First-principles data

r²SCAN gives ZrSi2 (zirconium disilicide) (space group #63) (C49 phase (c < a < b setting), (100)[001] shear, remaining stress components relaxed to zero) a length of the most stretched Si–Si bond at 0% shear strain of 2.600 Å, a length of the most stretched Si–Si bond at 1.4% shear strain of 2.618 Å, a length of the most stretched Si–Si bond at 3.5% shear strain of 2.648 Å, a length of the most stretched Si–Si bond at 7% shear strain of 2.702 Å and a length of the most stretched Si–Si bond at 10.5% shear strain of 2.761 Å.